Task: estimate the RPBE on r2SCAN+rVV10 geometries result for a tetragonal P4mm PbTiO3(001) slab between two Ir-terminated IrAl(001) contacts held at the same potential (16 cation planes thick, ending in TiO2 below and PbO above, CsCl-type IrAl strained to fit the film, abrupt single-domain model) (remark: not checked against measurements; the electrode is strained by up to 8.3%).
Answer: energy difference between the polarities (polarized up minus down) -1.67 J/m²

Task: estimate the PBEsol on r2SCAN+rVV10 geometries result for the TiN/o-Hf0.5Zr0.5O2/TiN stack in short circuit ((001)-oriented Pca2_1 film, Ti-terminated (111) electrodes) (8 cation planes thick, ordered alloy, rock-salt TiN strained to fit the film, abrupt single-domain model, polarization counted from cubic fluorite, with 1/6 O added for each outermost cation at its top interface) (remark: not checked against measurements).
Answer: energy difference between the polarities (polarized up minus down) 0.00 J/m²

Q: What does PBEsol with a finer k-mesh on r2SCAN+rVV10 geometries give for a short-circuited W(110)/Hf0.5Zr0.5O2(001)/W(110) capacitor with a polar Pca2_1 film (8 cation planes thick, ordered alloy, bcc W strained to fit the film, abrupt single-domain model, polarization counted from cubic fluorite, with 1/2 O removed and 1/2 F added for each outermost cation at its top interface) (remark: not checked against measurements)?
A: The energy difference between the polarities (polarized up minus down) is -0.15 J/m².

Task: estimate the PBEsol with a finer k-mesh on r2SCAN+rVV10 geometries result for a wurtzite-phase Al0.67Sc0.33N(0001) layer between two aluminum (111) contacts held at the same potential (8 cation planes thick, ordered alloy with zigzag chains of the rarer cation, fcc Al strained to fit the film, abrupt single-domain model, with 1 N added for each outermost cation at its top interface) (remark: not checked against measurements; an electrode reconstructed).
Answer: energy difference between the polarities (polarized up minus down) 0.79 J/m²

Q: What does RPBE on r2SCAN+rVV10 geometries give for a short-circuited thin-film capacitor of (001)-oriented P4mm PbTiO3 contacted by the SrO planes of two SrRuO3(001) electrodes (17 cation planes thick, ending in TiO2, cubic perovskite SrRuO3 strained to fit the film, abrupt single-domain model, with Sn in place of all the outermost cations at its top interface) (remark: not checked against measurements)?
A: The energy difference between the polarities (polarized up minus down) is 0.73 J/m².

Q: What does PBEsol with a finer k-mesh on r2SCAN+rVV10 geometries give for the Pt(001)/P4mm-PbTiO3(001)/Pt(001) junction in short circuit (17 cation planes thick, ending in TiO2, fcc Pt strained to fit the film, abrupt single-domain model, with Nb in place of all the outermost cations at its top interface) (remark: not checked against measurements)?
A: The energy difference between the polarities (polarized up minus down) is -0.50 J/m².